Q: What does r2SCAN give for monoclinic Mg2PtZn6 [C2/m]?
A: The total DOS at the Fermi energy calculated with SOC is 0.26 per eV per atom and the E_coh (SOC) is 2.19 eV/atom.

Task: estimate the r2SCAN result for MnRhP2 [Pmc21].
Answer: magnetization M 0.0 μB per atom

Task: estimate the r2SCAN+rVV10 result for monoclinic MgSb2F8 [C2/m].
Answer: effective mass of electrons along the crystallographic b axis 0.83 mₑ, electron mass 29° off the ab-plane normal 1.1 mₑ and electron effective mass at 7° from [10−1] 3.2 mₑ

Task: estimate the r2SCAN+U result for cubic Be3Mn4Si3O12Se [P-43n].
Answer: Se 4p orbital occupancy per atom 5.1 and Se 4p-band center vs. VBM (occupied states) -1.42 eV

Task: estimate the r2SCAN result for Ba3CuRu2O9 [C2/m].
Answer: Pugh's ratio B/G 1.97, longitudinal sound velocity vL 5.85 km s⁻¹, shear-wave speed cs 3.22 km s⁻¹, Debye sound velocity vD 3.58 km s⁻¹, Debye temperature 453 K and minimal lattice thermal conductivity (k_min) 1.2 W/m-K

Task: estimate the GW (G0W0 from r2SCAN) result for SrVO3 [P21/m].
Answer: calculated minimum vertical gap between the valence and conduction bands 2.26 eV, calculated electronic band gap Eg with SOC included 2.25 eV, energy separation between the spin-up and spin-down valence band maxima 2.95 eV, abs(E_CBM↑ − E_CBM↓) 0.57 eV, quasiparticle weight at the valence band maximum 0.72 and quasiparticle weight at the conduction band minimum 0.71

Task: estimate the r2SCAN result for tetragonal ScTiIrGa [P4mm].
Answer: N(EF) 0.73 per eV per atom

Q: What does r2SCAN+rVV10 give for monoclinic CrTaSe4 [P2/m]?
A: The shear modulus μ is 18.9 GPa, the Young modulus is 47.7 GPa, the Poisson's coefficient ν is 0.27, the ρ is 6.71 g/cc, the bulk modulus −V(∂P/∂V) is 29.9 GPa and the Ranganathan–Ostoja-Starzewski anisotropy index is 5.2.

Q: What does r2SCAN give for tetragonal YScMgZn [P4mm]?
A: The elastic constant C11 is 85.0 GPa, the elastic constant C12 is 41.4 GPa, the elastic constant C13 is 47.4 GPa, the elastic constant C33 is 68.8 GPa, the elastic constant C44 is 55.3 GPa and the elastic constant C66 is 43.5 GPa.

Task: estimate the r2SCAN result for monoclinic Sr2TmRuO6 [P2_1/c].
Answer: zz component of the Sr electric-field-gradient tensor in its principal axis system -4.13 ×10²¹ V/m², ηQ(Sr) 0.55, Sr quadrupolar coupling constant CQ (absolute value) 30.5 MHz, highest Sr NQR frequency 4.95 MHz, zz component of the Ru electric-field-gradient tensor in its principal axis system 0.40 ×10²¹ V/m² and ηQ(Ru) 0.98

Q: What does r2SCAN+rVV10 give for CaS2O6 [R3]?
A: The Pugh's ratio B/G is 2.17, the longitudinal sound velocity vL is 3.09 km s⁻¹, the shear-wave speed cs is 1.65 km s⁻¹, the Debye sound velocity vD is 1.84 km s⁻¹, the Debye temperature is 215 K and the minimal lattice thermal conductivity (k_min) is 0.55 W/m-K.

Task: estimate the r2SCAN result for Y2PtAg [Pmc21].
Answer: resistivity × MFP, worst axis 25.8 ×10⁻¹⁶ Ω m²

Q: What does r2SCAN give for orthorhombic CaMg5Ga2 [Immm]?
A: The Ca 3d contribution to N(EF) in states per eV per Ca atom is 0.40, the Ga 4s contribution to N(EF) in states per eV per Ga atom is 0.032 and the Ga 4p contribution to N(EF) in states per eV per Ga atom is 0.60.

Q: What does r2SCAN give for FrCuScF6 [Imma]?
A: The zz component of the Fr electric-field-gradient tensor in its principal axis system is 7.60 ×10²¹ V/m², the ηQ(Fr) is 0.54, the zz component of the Cu electric-field-gradient tensor in its principal axis system is 28.0 ×10²¹ V/m², the ηQ(Cu) is 0.02, the Cu quadrupolar coupling constant CQ (absolute value) is 149 MHz and the highest Cu NQR frequency is 74.5 MHz.

Task: estimate the r2SCAN result for tetragonal La2Au4InSn3 [P-4m2].
Answer: In quadrupolar coupling constant CQ (absolute value) 181 MHz and highest In NQR frequency 30.2 MHz

Q: What does r2SCAN+rVV10 give for monoclinic Na3TmBi2Se6 [C2/m]?
A: The hole mass 4° off the a-axis is 0.28 mₑ, the effective mass of holes in the b direction is 0.81 mₑ and the hole effective mass mh* at 4° from the (001) normal is 1.5 mₑ.

Q: What does r2SCAN give for tetragonal LaAg6Zn2 [P4/mmm]?
A: The Im ε_inter at ħω = 0.5 eV is 104, the Im ε_inter at ħω = 0.75 eV is 94, the Im ε_inter at ħω = 1 eV is 57, the Im ε_inter at ħω = 1.25 eV is 40, the Im ε_inter at ħω = 1.5 eV is 21 and the Im ε_inter at ħω = 2 eV is 10.

Q: What does r2SCAN+rVV10 give for orthorhombic H6Si2O [P2_12_12_1]?
A: The electron m* (∥ c) is 0.77 mₑ, the effective mass of electrons along the crystallographic b axis is 0.79 mₑ and the conduction-band effective mass along a is 1.2 mₑ.

Q: What does r2SCAN give for Zr2TiNbN [P4/mmm]?
A: The real dielectric function ε1(633 nm) is -0.90 and the imaginary dielectric function ε2(633 nm) is 21.

Task: estimate the r2SCAN+rVV10 result for BaAu2GeSe2S2 [C2].
Answer: effective mass of holes in the b direction 0.30 mₑ, hole effective mass at 14° from the a* axis 0.47 mₑ and valence-band hole effective mass at an angle of 14° to c 1.7 mₑ

Q: What does r2SCAN give for tetragonal YSc2Mg [I4/mmm]?
A: The Y 4d contribution to N(EF) in states per eV per Y atom is 0.73 and the Sc 3d contribution to N(EF) in states per eV per Sc atom is 0.81.

Task: estimate the r2SCAN result for hexagonal EuZn5 [P6/mmm].
Answer: unscreened intraband plasma energy 4.59 eV, minimum unscreened ħω_p over polarizations 4.42 eV, lowest bulk plasmon energy 12.03 eV, plasmonic figure of merit −ε′/ε″ at 633 nm 0.07, solar absorptance at zero transmittance 36 % and visible light transmittance of a 10 nm film 20 %

Q: What does r2SCAN give for monoclinic La3NiCu3 [C2/m]?
A: The volume is 23 A^3/atom.

Q: What does r2SCAN give for tetragonal CaVMnP2 [I-4m2]?
A: The bulk modulus is 59 GPa.